Simulation summary

We ran MACE-MPA-0 (machine-learned potential) on ordered In0.25Al0.75P0.75Sb0.25 in P3m1 (remark: without LO-TO splitting) and found that its highest phonon wavenumber at q = 0 (without LO–TO splitting) is 431 1/cm. When Hf5Au in P4/mmm is calculated with DFT (PBEsol) (remark: without LO-TO splitting), the highest phonon wavenumber at q = 0 (without LO–TO splitting) is 146 1/cm.